Task: estimate the r2SCAN meta-GGA result for Li3Bi2NpSe6 (C2/m).
Answer: mean atoms-in-molecules (AIM) basin volume for Li 4.2 Å³, mean atoms-in-molecules (AIM) basin volume for Bi 23.2 Å³, mean atoms-in-molecules (AIM) basin volume for Np 22.0 Å³ and mean atoms-in-molecules (AIM) basin volume for Se 35.5 Å³

Task: estimate the r2SCAN+U+rVV10 result for FeCr2O8(NO2) (C2/m).
Answer: mean atoms-in-molecules (AIM) basin volume for Fe 7.5 Å³, mean atoms-in-molecules (AIM) basin volume for Cr 7.1 Å³, mean atoms-in-molecules (AIM) basin volume for N 6.5 Å³ and mean atoms-in-molecules (AIM) basin volume for O 14.5 Å³

Task: estimate the r2SCAN meta-GGA result for Li7CrN4 (P42/nmc).
Answer: mean atoms-in-molecules (AIM) basin volume for Li 3.0 Å³, mean atoms-in-molecules (AIM) basin volume for Cr 8.3 Å³ and mean atoms-in-molecules (AIM) basin volume for N 19.5 Å³

Q: What does r2SCAN+U give for monoclinic CuZnP₄O₁₂ (C2/c, #15)?
A: The mean atoms-in-molecules (AIM) basin volume for Cu is 8.8 Å³, the mean atoms-in-molecules (AIM) basin volume for Zn is 8.8 Å³, the mean atoms-in-molecules (AIM) basin volume for P is 2.8 Å³ and the mean atoms-in-molecules (AIM) basin volume for O is 15.1 Å³.

Q: What does r2SCAN meta-GGA give for Ca2Al3Ge (R-3m)?
A: The mean atoms-in-molecules (AIM) basin volume for Ca is 14.4 Å³, the mean atoms-in-molecules (AIM) basin volume for Al is 21.5 Å³ and the mean atoms-in-molecules (AIM) basin volume for Ge is 30.8 Å³.

Q: What does r2SCAN+rVV10 give for monoclinic Pd₂TeSe₃ (C2/m, #12)?
A: The mean atoms-in-molecules (AIM) basin volume for Pd is 16.5 Å³, the mean atoms-in-molecules (AIM) basin volume for Te is 25.2 Å³ and the mean atoms-in-molecules (AIM) basin volume for Se is 22.6 Å³.

Q: What does r2SCAN meta-GGA give for rhombohedral Mg₇Pd (R3̄m, #166)?
A: The mean atoms-in-molecules (AIM) basin volume for Mg is 15.5 Å³ and the mean atoms-in-molecules (AIM) basin volume for Pd is 52.2 Å³.

Q: What does r2SCAN meta-GGA give for monoclinic Zr₂Rh₄In₃ (C2/m, #12)?
A: The mean atoms-in-molecules (AIM) basin volume for Zr is 13.3 Å³, the mean atoms-in-molecules (AIM) basin volume for Rh is 19.7 Å³ and the mean atoms-in-molecules (AIM) basin volume for In is 17.5 Å³.